Computed values

GaAlP2O8 (No. 5) by GGA-PBEsol -> lowest zone-center optical phonon frequency (negative if imaginary) 47.04 cm^-1
AlRbBr6 (No. 1) by MACE-MPA-0 (machine-learned potential) -> average volume per atom 43.7 A^3/atom